Calculated properties

Q: What does DFT-PBEsol give for Nb on Pd's site at the 1/2⟨110⟩ edge dislocation in Pd (space group Fm-3m) (Burgers vector 1/2⟨110⟩, line along ⟨112⟩, glide plane (111), one defect per 9.5 Å of line)?
A: The distance from Nb to its nearest atom (at the core) is 2.65 Å, the Löwdin charge of Nb (at the core) is 0.36 e, the distance of its best site from the core's centre is 3.9 Å and the excess Voronoi volume of its best site in the clean core is 3.8 %.

Q: What does RPBE give for Nb on Ni's site at the 1/2⟨110⟩ edge dislocation in Ni (space group No. 225) (b = 1/2⟨110⟩, line direction ⟨112⟩, slip plane (111), defect spacing of 8.7 Å along the line)?
A: The distance from Nb to its nearest atom (at the core) is 2.48 Å, the Löwdin charge of Nb (at the core) is -0.09 e, the Hirshfeld moment of Nb (at the core) is 0.22 μB, the distance of its best site from the core's centre is 2.9 Å and the excess Voronoi volume of its best site in the clean core is 6.3 %.